Calculated properties

Compound  Space group  Case  Functional  Remark  Result
NiSi2  Fm-3m  interstitial H  DFT (r2SCAN)  in a cell of 12 atoms  binding energy of one added H atom -1.79 eV; volume that one added H atom takes up 4.3 Å³
Li2Mg2Te3  Cmcm  interstitial H  DFT (r2SCAN)  -  binding energy of one added H atom -1.61 eV; volume that one added H atom takes up -6.3 Å³; change of the cell's net moment with one H atom added 1 μB
LiY6Mg22  Fm-3m  interstitial H  DFT (r2SCAN)  -  binding energy of one added H atom 0.84 eV; volume that one added H atom takes up 0.6 Å³; change of the cell's net moment with one H atom added 0.00 μB
Sc2NiGe6  C2/m  interstitial H  BEEF-vdW  in a cell of 18 atoms  binding energy of one added H atom -0.60 eV; volume that one added H atom takes up 2.3 Å³
NdRu2P2  I4/mmm  interstitial H  DFT (r2SCAN)  4f moments left out  binding energy of one added H atom -0.56 eV; volume that one added H atom takes up 7.0 Å³; change of the cell's net moment with one H atom added 0.00 μB
VCrB8  Pmmm  interstitial H  DFT (r2SCAN)  in a cell of 20 atoms  binding energy of one added H atom -1.24 eV; volume that one added H atom takes up 3.5 Å³
Zr4Co7Ga  R-3m  interstitial H  DFT (r2SCAN)  -  binding energy of one added H atom 0.09 eV; volume that one added H atom takes up 3.2 Å³; change of the cell's net moment with one H atom added 0.01 μB; net moment lost on adding one H atom -0.01 μB
Sc3Zr3Ni2  Cm  interstitial H  DFT (r2SCAN)  -  binding energy of one added H atom 1.03 eV; volume that one added H atom takes up 1.5 Å³; change of the cell's net moment with one H atom added -0.01 μB
rammelsbergite (NiAs2)  Pnnm  interstitial H  DFT (r2SCAN)  -  binding energy of one added H atom -0.85 eV; volume that one added H atom takes up 6.5 Å³; change of the cell's net moment with one H atom added 0.00 μB
PtGaGe  F-43m  interstitial H  DFT (r2SCAN)  -  binding energy of one added H atom -0.95 eV; volume that one added H atom takes up 6.6 Å³; change of the cell's net moment with one H atom added 0.00 μB
Pt2GeSi  Pmn21  interstitial H  DFT (r2SCAN)  -  binding energy of one added H atom -1.36 eV; volume that one added H atom takes up 7.7 Å³; change of the cell's net moment with one H atom added 0.00 μB
Ir9Zn5GaSi3  P4mm  interstitial H  DFT (r2SCAN)  -  binding energy of one added H atom -0.70 eV; volume that one added H atom takes up 4.4 Å³; change of the cell's net moment with one H atom added 0.00 μB